Calculated properties

| compound | symmetry | system | functional | remark | result |
|---|---|---|---|---|---|
| diamond cubic Si | Fd-3m | Sc on Si's site, charge +1, Sc relaxed off the site | r²SCAN | rough, as its electronic state depends on the k-points | distance from Sc to Si (the nearest Si among the neighbors of Sc and of its starting site) 2.57 Å; distance from Sc to Si (the 2nd nearest Si among the neighbors of Sc and of its starting site) 2.62 Å; distance from Sc to Si (the 3rd to 4th nearest Si among the neighbors of Sc and of its starting site) 2.70 Å |
| surface reaction SiI2(a) → SiI(a) + I(a) on the Si termination of TiSi(210) (unit cell axes b < c < a) | - | - | optB88-vdW//rev-vdW-DF2 | the same calculation in rev-vdW-DF2 missed its lab check; the top lies below the separated reactants or products | energy of the transition state relative to the gas-phase reactant -2.84 eV |
| Te diffusion along the Σ5 (210)[001] symmetric tilt grain boundary in fcc Ag | - | - | GGA-PBEsol | the same calculation in r2SCAN missed its lab check | migration barrier of the pair of substitutional Te and a vacancy on Ag sites (along [1-20]) 0.69 eV; migration barrier of the Te interstitial or interstitialcy (along [001]) 0.77 eV; migration barrier of the Te interstitial or interstitialcy (along [1-20]) 0.75 eV |
| a-HfO2 slab with 6.7 surface OH per nm² | - | reaction [CH3S]* + Hf(NMe2)4 → NMe2* + [CH3S]Hf(NMe2)3 (Hf(NMe2)4 = tetrakis(dimethylamido)hafnium) at a full inhibitor layer of methanethiol (bound by MeSH + OH* → CH3S* + H2O; 3.3 per nm²), in-plane cell area 1.19 nm², pressure of the gas 10 Pa | transition-state theory on HSE06-D3(BJ)//r2SCAN+rVV10 | not checked against measurements; from a constrained structure, not a true saddle; one patch of a glass that a learned potential made; the products lie above the transition state; the separated products may be too high; with estimated vibrations | log10 of the net rate per site in s⁻¹, ignoring competing reactions (150 °C) -4.0; log10 of the net rate per site in s⁻¹, ignoring competing reactions (250 °C) -4.7; log10 of the net rate per site in s⁻¹, ignoring competing reactions (350 °C) -5.2 |